{"formula": "Al5PSb4", "sg": "R3m", "case": "(11-20) surface, 6.4 Å film", "xc": "PET-OMAD-S+D3(BJ) (machine-learned potential)", "specific surface energy [J m⁻²]": 0.87}